crystal; space group; case; functional; remark; result
molybdenum (Mo); Im-3m; freestanding 0.45-nm-thick (110)-oriented thin film, 2 atomic layers; RPBE on rescaled r²SCAN geometries; -; N(EF) 1.01 states/(eV atom)
molybdenum phosphide (MoP); P-6m2; freestanding 3.02-nm-thick (0001)-oriented thin film, 19 atomic layers, both faces Mo-terminated; r2SCAN; -; N(EF) 0.498 states/(eV atom)
aluminum (Al); Fm-3m; free-standing wire, 0.59 nm across and running along [111],, 12 atoms per repeat; r2SCAN; partly reconstructed from the ideal cut; Fermi-level density of states D(EF) after broadening (EF lying in the energy gap) 0.0015 states/(eV atom)
cobalt disilicide (CoSi2); Fm-3m; freestanding 1.88-nm-thick (110)-oriented thin film, 10 atomic layers; r2SCAN; -; N(EF) 0.348 states/(eV atom)